Calculated properties

B3CoTi (space group Cmcm) / r2SCAN meta-GGA / net spin moment: 0.00 μB/atom
F7NiRh (space group P-1) / r2SCAN+U / net spin moment: 0.00 μB/atom
Be2N2Ti4Zr (space group I4/mmm) / r2SCAN meta-GGA / net spin moment: 0.00 μB/atom
IrF6 (space group R-3) / r2SCAN meta-GGA / net spin moment: 0.00 μB/atom
CoAuSe2Br4 (space group C2/c) / r2SCAN+rVV10 / net spin moment: 0.00 μB/atom
ClLiTeZn (space group Pca21) / r2SCAN+D4 / net spin moment: 0.00 μB/atom
AlF4Tl (space group P4/mbm) / r2SCAN meta-GGA / net spin moment: 0.00 μB/atom
BeCaGe (space group P4/nmm) / DFT (PBE) / net spin moment: 0.00 μB/atom
Al2CdS3Se (space group P21) / r2SCAN meta-GGA / net spin moment: 0.00 μB/atom
Fe7O10 (space group C2/m) / r2SCAN+U / net spin moment: 0.35 μB/atom
SrAlSn (space group P3m1) / r2SCAN meta-GGA / net spin moment: 0.00 μB/atom
CrCs2Se2 (space group Cmcm) / DFT (PBE) / net spin moment: 0.00 μB/atom
F6Li2MnZn (space group R-3) / r2SCAN+U / net spin moment: 0.00 μB/atom
Cl3Tc (space group P-62m) / r2SCAN+rVV10 / net spin moment: 0.00 μB/atom
LaN2Ta7 (space group P4/mmm) / r2SCAN meta-GGA / net spin moment: 0.00 μB/atom
AgNd5Se8 (space group I-4) / r2SCAN meta-GGA (remark: 4f moments left out) / net spin moment: 0.00 μB/atom